DFT results

formula & case & method & remark & ΔE_seg, most stable site, referenced to the like site in bulk Al3Sc (negative for binding) [eV] \\
\hline
interstitial F at the Σ11 (113)[1-10] symmetric tilt grain boundary in L12 Al3Sc & 0.9 solute atoms per nm² & DFT-PBEsol & not checked against measurements & -1.17 \\